[hybrid DFT (HSE06)] PdSn3O8 (space group Cmmm): formation enthalpy = -1.30 eV/atom
[DFT (r2SCAN)] CuZnVO4(OH) (space group P212121): formation enthalpy = -1.69 eV/atom
[DFT (r2SCAN)] PbSb2S4 (space group Pnma): formation enthalpy = -0.36 eV/atom
[r2SCAN+rVV10] NaIn2N2 (space group R-3m): formation enthalpy = -0.02 eV/atom